Formula & Space group & Case & experiment & Functional & Remark & net spin moment [μB per atom] \\
\hline
CoPtNi2 & R-3m & - & - & DFT-PBE & - & 0.8 \\
Cu2GaVSe4 & I-4 & on the lattice of Cu2GaAlSe4 & - & HSEsol & - & 0.2 \\
copper(II) aluminate spinel & - & - & - & DFT (LDA) & - & 0.1 \\
Rb2VPAs & Immm & at 3 GPa & - & DFT-PBE & - & 0.4 \\
chromium thallium silicide Cr4Tl13Si4 & Imm2 & - & - & DFT-PBE & - & 0.0 \\
FePtNi6 intermetallic & P4/mmm & -4.5% biaxial strain in the (001) plane & - & DFT-PBEsol & - & 0.8 \\
Fe2PtCo intermetallic & Pmm2 & - & - & DFT-PBEsol & - & 1.8 \\
hcp cobalt metal & P63/mmc & started as P-3m1 & saturation moment per atom = 1.7 μB (bulk) & RPBE & - & 1.6 \\
titanium vanadium oxide TiVO4 & P-421m & -3% uniaxial strain along [001], other dimensions held & - & DFT-PBEsol & - & 0.2 \\
indium bismuth iron oxide InBi2FeO6 & R3 & - & - & DFT-PBE & - & 0.5 \\
iron difluoride & P42/mnm & - & FeF2 (amorphous): saturation moment per atom = 1.3 μB (film, approximate; saturated at high field, below 21 K, magnetization) & DFT-PBEsol & not the ground state & 1.3 \\
nickel bismuth hafnium oxide NiBi2HfO6 & R3 & - & - & DFT (r2SCAN) & - & 0.2 \\
Rb2K2V2O5 & P21/c & - & - & DFT (r2SCAN) & - & 0.0 \\
bismuth vanadium telluride BiVTe3 & - & 2D form & - & DFT (LDA) & - & 0.4 \\
LiFeAs & P4/nmm & - & - & AM05 & - & 0.4 \\
Mn2Fe3Pt4Ni3 intermetallic & Amm2 & - & - & rSCAN & - & 1.8 \\
elemental iron & I4/mmm & -2.4% biaxial strain in the (110) plane & Fe (bct, I4/mmm): saturation moment per atom = 2.2 μB (40 K, 0.8 nm film on MgO(001), Au capped, polarised neutron reflection) & DFT (r2SCAN) & - & 0.0 \\
Ru3Sn2 intermetallic & R-3m & - & - & SCAN & - & 0.3 \\
hafnium chromium niobium nitride HfCrNbN3 & Imm2 & at 16 GPa & - & DFT-PBEsol & - & 0.3 \\
VMn2Sn intermetallic & Fm-3m & - & - & DFT-PBEsol & doubtful & 0.2 \\
strontium zirconium ruthenium oxide Sr2ZrRuO6 & I4/m & - & - & DFT-PBE & - & 0.2 \\
CoNi2Cu2 & R3m & - & - & DFT-PBEsol & - & 0.4 \\
ZnNi4O7 & C2/c & - & - & PBE+U & - & 0.0 \\
rock-salt manganous oxide & - & - & - & RPBE & not the ground state & 2.5 \\